PBE0-D3(BJ)//ωB97X-D3(BJ) predicts that the reaction MoF(NH₂)(g) → MoF(g) + NH₂(g) (remark: not checked against measurements) has a BDE at 0 K of 3.43 eV.